When rock-salt yttrium monophosphide is calculated with r2SCAN meta-GGA, the reflectance (450 nm) is 34 %, the reflectance (550 nm) is 34 %, the reflectance (633 nm) is 37 % and the reflectance (650 nm) is 37 %.

When Au2SbTe (space group #166) is calculated with r2SCAN meta-GGA, the reflectance (450 nm) is 70 %, the reflectance (550 nm) is 70 %, the reflectance (633 nm) is 76 % and the reflectance (650 nm) is 77 %.